DFT (r2SCAN) predicts that an O-site vacancy paired with substitutional Sc on the Hf site in ordered Hf0.5Zr0.5O2 (space group Pc, #7) (O site, 2 Hf + 1 Zr neighbours at a mean 2.11 Å, net moment 1 μB at charge 0 and 0 μB at charge -1, metastable form at charge -1) (remark: the host also self-traps holes; such energies were too low in their lab check) has a vertical emission energy for radiative capture of a hole by the defect in charge state -1 of 2.87 eV and a vertical photoionisation energy for hole release from charge state 0 of 4.41 eV.
hybrid DFT (HSE06) predicts that Pt on a lattice site paired with Ge on a lattice site in Si (silicon) (spin magnetic moments of 1 and 0 μB in charge states +1 and 0, respectively) (remark: the spin is unsure; the pair isn't bound at some charges; such energies were too low in their lab check) has a vertical emission energy for recombination of a conduction band electron with the defect in charge state +1 of 0.58 eV, a vertical optical ionization energy, electron to the conduction band, initial charge state 0 of 0.92 eV, a vertical emission energy for radiative capture of a hole by the defect in charge state 0 of 0.22 eV and a vertical photoionisation energy for hole release from charge state +1 of 0.55 eV.
DD-r²SCAN gives Tc on Zr's site in monoclinic ZrO2 (space group P21/c) (net spin 1 μB at charge -4 and 0 μB at charge -5) (remark: one charge is never the lowest (negative U); the host also self-traps holes; such values missed their lab check) a vertical emission energy for radiative capture of a hole by the defect in charge state -5 of 4.47 eV.
hybrid DFT (HSE06) gives substitutional Ni on the La site in A-type lanthanum oxide (spin magnetic moments of 4 and 3 μB in charge states +1 and 0, respectively) (remark: the same atoms are lower as another defect; such energies were too low in their lab check) a vertical emission energy for recombination of a conduction band electron with the defect in charge state +1 of 3.38 eV.
hybrid DFT (HSE06) gives F on O's site next to a vacancy of Ga in β-Ga2O3 (space group C2/m) (on the Ga site with 4 O neighbours at a mean 1.84 Å and the O site with 3 Ga neighbours at a mean 1.91 Å, net spin 2 μB at charge 0 and 1 μB at charge -1) (remark: such energies were too low in their lab check) a vertical emission energy for recombination of a conduction band electron with the defect in charge state 0 of 1.50 eV and a vertical optical ionization energy, electron to the conduction band, initial charge state -1 of 4.03 eV.
HISS predicts that substitutional vanadium on the Ti site in anatase (titanium dioxide) (spin magnetic moments of 1 and 0 μB in charge states +2 and +1, respectively) (remark: the same atoms are lower as another defect; such values missed their lab check) has a vertical emission energy for recombination of a conduction band electron with the defect in charge state +2 of 1.58 eV.
hybrid DFT (HSE06) predicts that an O-site vacancy paired with substitutional Lu on the Hf site in monoclinic hafnium oxide (space group P21/c, #14) (O site with 3 Hf ligands, mean bond length 2.08 Å, net spin moment 0 μB when the charge is +1 and 1 μB when it is 0, metastable geometry at charge 0) (remark: such energies were too low in their lab check) has a vertical emission energy for recombination of a conduction band electron with the defect in charge state +1 of 0.43 eV and a vertical optical ionization energy, electron to the conduction band, initial charge state 0 of 3.06 eV.
DFT (r2SCAN) predicts that an O interstitial paired with H in an interstitial position in bixbyite indium oxide (total spin moment of 1 μB in the +2 charge state and 0 μB in the +1 charge state, with a metastable structure in the +2 charge state) (remark: the pair isn't bound at some charges; one charge would lose its carrier to a band; such energies were too low in their lab check) has a vertical emission energy for recombination of a conduction band electron with the defect in charge state +2 of 0.96 eV.
hybrid DFT (HSE06) gives substitutional Mg on the Si site paired with substitutional Mg on the Si site in 4H-silicon carbide (space group P63mc, #186) (one Si(h) and one Si(k) site, total magnetic moment 2 μB in charge state 0 and 3 μB in charge state -1, metastable configuration for charge 0) (remark: may be a broken-symmetry spin state; the spin is unsure; such energies were too low in their lab check) a vertical emission energy for recombination of a conduction band electron with the defect in charge state 0 of 2.28 eV, a vertical optical ionization energy, electron to the conduction band, initial charge state -1 of 2.82 eV, a vertical emission energy for radiative capture of a hole by the defect in charge state -1 of 0.32 eV and a vertical photoionisation energy for hole release from charge state 0 of 0.86 eV.
HISS gives Pt in an interstitial position in alpha-alumina (total spin moment of 1 μB in the -1 charge state and 0 μB in the -2 charge state, with a metastable structure in the -1 charge state) (remark: one charge is never the lowest (negative U); such values missed their lab check) a vertical emission energy for recombination of a conduction band electron with the defect in charge state -1 of 1.71 eV, a vertical optical ionization energy, electron to the conduction band, initial charge state -2 of 6.26 eV, a vertical emission energy for radiative capture of a hole by the defect in charge state -2 of 3.18 eV and a vertical photoionisation energy for hole release from charge state -1 of 7.74 eV.
hybrid DFT (HSE06) gives substitutional Os on the Al site in AlN (aluminum nitride) (spin magnetic moments of 2 and 1 μB in charge states +3 and +2, respectively) (remark: such energies were too low in their lab check) a vertical emission energy for recombination of a conduction band electron with the defect in charge state +3 of 4.39 eV and a vertical photoionisation energy for hole release from charge state +3 of 1.20 eV.
DD-r²SCAN gives a Zn-site vacancy paired with substitutional Sn on the In site in InGaZnO4 (IGZO) (space group P2/m, #10) (cation-ordered model, 6-fold O-coordinated In site, mean neighbour distance 2.19 Å, spin moment 1 μB at charge 0 and 0 μB at charge -1) (remark: one charge is never the lowest (negative U); such values missed their lab check) a vertical emission energy for recombination of a conduction band electron with the defect in charge state 0 of 1.00 eV, a vertical optical ionization energy, electron to the conduction band, initial charge state -1 of 3.69 eV, a vertical emission energy for radiative capture of a hole by the defect in charge state -1 of 0.40 eV and a vertical photoionisation energy for hole release from charge state 0 of 3.09 eV.
DD-r²SCAN predicts that Cd on Ga's site next to Zn on Ga's site in wurtzite GaN (space group P63mc) (net spin 1 μB at charge -1 and 0 μB at charge -2, in a metastable form at charge -2) (remark: the pair isn't bound at some charges; such values missed their lab check) has a vertical emission energy for recombination of a conduction band electron with the defect in charge state -1 of 1.68 eV, a vertical optical ionization energy, electron to the conduction band, initial charge state -2 of 2.57 eV, a vertical emission energy for radiative capture of a hole by the defect in charge state -2 of 1.12 eV and a vertical photoionisation energy for hole release from charge state -1 of 2.01 eV.